Simulation summary

compound & case & method & remark & trap energy E$_{T}$ − E$_{V}$ for the +3/0 transition, with respect to the a-InGaZnO$_{4}$ valence band [eV] \\
\hline
an O vacancy with added N near the interface of amorphous SiO2 on amorphous InGaZnO4 & 1.3 Å into the amorphous InGaZnO4 from interface 1 & HISS & one site in one model; the passivant doesn't stay bonded at the defect; includes a wider rearrangement of the stack; the same calculation in HSE06 missed its lab check & 2.13 \\